Relaxed structures from a DFT study of the Σ59 (553)[1-10] symmetric tilt grain boundary in rock-salt TiN

They can include metastable forms and reference structures, such as a clean host or a free molecule. Learned potentials proposed many of the starting structures, and made any amorphous part.

The cleaved cell (88 N and 88 Ti atoms, net moment 4.1 μB), relaxed in r2SCAN:
176
Lattice="5.9852 0 0 1.4963 11.4933 0 0 0 38.282" pbc="T T F"
Ti 1.497 7.746 6.57
Ti 4.487 7.742 6.576
N 4.488 0.633 6.868
N 1.502 9.462 7.289
N 4.482 9.461 7.286
Ti 4.488 2.351 7.724
N 2.994 7.02 7.667
N 5.984 7.002 7.656
Ti 4.617 11.34 8.016
Ti 7.352 11.343 8.016
N 4.49 4.294 8.353
N 1.497 4.446 8.483
Ti 5.98 8.905 8.646
Ti 2.995 8.956 8.638
N 3.041 1.843 8.866
N 5.937 1.841 8.865
Ti 4.491 6.247 8.983
Ti 1.495 6.307 8.987
N 5.987 10.838 9.398
N 2.992 10.862 9.368
Ti 2.935 3.835 9.555
Ti 6.048 3.829 9.555
N 1.505 8.258 9.962
N 4.48 8.263 9.959
Ti 1.496 1.281 10.145
Ti 4.489 1.255 10.325
N 3.004 5.75 10.444
N 5.974 5.751 10.445
Ti 1.498 10.219 10.763
Ti 4.485 10.235 10.764
N 1.496 3.205 11.016
N 4.49 3.21 11.045
Ti 3 7.679 11.322
Ti 5.979 7.69 11.33
N 2.969 0.67 11.601
N 6.007 0.677 11.604
Ti 1.497 5.163 11.812
Ti 4.489 5.156 11.839
N 2.993 9.631 12.164
N 5.986 9.63 12.176
Ti 2.99 2.617 12.39
Ti 5.985 2.636 12.401
N 1.5 7.12 12.695
N 4.486 7.109 12.691
Ti 1.498 0.093 12.978
Ti 4.488 0.079 12.967
N 2.99 4.598 13.191
N 5.988 4.597 13.188
Ti 1.49 9.045 13.579
Ti 4.496 9.031 13.562
N 1.493 2.032 13.756
N 4.491 2.025 13.754
Ti 5.983 6.543 14.044
Ti 2.995 6.555 14.064
N 1.517 10.968 14.352
N 4.468 10.972 14.353
Ti 1.497 3.992 14.527
Ti 4.489 4 14.532
N 2.993 8.457 14.972
N 5.986 8.456 14.967
Ti 2.994 1.419 15.143
Ti 5.984 1.398 15.13
N 1.496 5.967 15.442
N 4.49 5.968 15.443
Ti 5.984 10.467 15.7
Ti 2.994 10.387 15.829
N 2.992 3.417 15.857
N 5.987 3.429 15.86
Ti 1.535 7.887 16.443
Ti 4.45 7.885 16.437
N 1.494 0.867 16.576
N 4.49 0.872 16.58
Ti 2.993 5.327 16.791
Ti 5.986 5.414 16.82
Ti 1.492 2.824 17.07
Ti 4.494 2.826 17.059
N 1.437 9.849 17.136
N 4.547 9.849 17.134
N 2.992 7.174 17.769
N 5.985 7.272 17.866
Ti 2.966 0.232 17.983
Ti 6.011 0.231 17.985
N 1.492 4.665 18.023
N 4.494 4.666 18.022
Ti 5.983 9.326 18.362
Ti 2.997 3.898 19.267
Ti 5.983 3.899 19.267
Ti 1.488 6.443 19.28
Ti 4.498 6.451 19.277
N 2.993 11.071 19.319
N 5.985 11.115 19.27
N 2.989 2.02 19.917
N 5.989 2.021 19.929
Ti 2.996 9.227 20.214
N 1.502 4.559 20.513
N 4.485 4.56 20.513
Ti 3.011 0.168 20.682
Ti 5.966 0.162 20.685
N 2.994 7.161 20.708
N 5.986 7.036 20.808
Ti 1.501 2.583 21.256
Ti 4.485 2.572 21.251
N 1.557 9.667 21.448
N 4.428 9.668 21.45
Ti 2.994 5.24 21.728
Ti 5.987 5.145 21.766
N 1.496 0.678 22.082
N 4.489 0.671 22.079
Ti 1.46 7.722 22.136
Ti 4.532 7.717 22.127
N 2.993 3.228 22.633
N 5.985 3.21 22.638
Ti 5.986 10.171 22.778
Ti 2.991 10.247 22.919
N 1.497 5.776 23.103
N 4.49 5.777 23.102
Ti 2.992 1.254 23.442
Ti 5.983 1.284 23.43
N 2.992 8.273 23.602
N 5.987 8.275 23.606
Ti 1.504 3.803 24.003
Ti 4.482 3.802 24.002
N 1.479 10.807 24.227
N 4.509 10.808 24.225
Ti 5.984 6.367 24.449
Ti 2.994 6.361 24.469
N 1.497 1.851 24.809
N 4.486 1.86 24.808
Ti 1.504 8.854 25.01
Ti 4.481 8.872 24.989
N 2.994 4.406 25.335
N 5.984 4.403 25.332
Ti 2.994 11.4 25.608
Ti 5.984 11.397 25.609
N 1.492 6.923 25.848
N 4.493 6.928 25.852
Ti 5.984 2.434 26.173
Ti 2.995 2.454 26.16
N 5.987 9.45 26.415
N 2.991 9.454 26.408
Ti 1.498 4.965 26.673
Ti 4.487 4.952 26.68
N 3.014 0.49 26.99
N 5.96 0.49 26.991
Ti 2.995 7.508 27.23
Ti 5.984 7.515 27.235
N 1.495 3.034 27.552
N 4.489 3.025 27.558
Ti 4.5 10.035 27.841
Ti 1.485 10.063 27.839
N 2.991 5.551 28.042
N 5.984 5.552 28.042
Ti 1.497 1.066 28.266
Ti 4.489 1.085 28.445
N 1.489 8.107 28.611
N 4.496 8.123 28.617
Ti 3.015 3.647 28.974
Ti 5.959 3.648 28.98
N 2.992 10.616 29.202
N 5.985 10.64 29.228
Ti 1.49 6.137 29.424
Ti 4.489 6.213 29.376
N 2.946 1.629 29.731
N 6.029 1.628 29.73
Ti 2.982 8.553 29.919
Ti 5.99 8.61 29.944
N 4.487 4.289 30.336
N 1.493 4.209 30.392
Ti 1.598 11.211 30.521
Ti 4.387 11.221 30.513
N 2.987 6.748 30.737
N 5.987 6.762 30.736
Ti 1.493 2.121 30.927
Ti 3.031 5.016 31.461
Ti 5.943 5.03 31.463
N 1.497 0.392 31.712
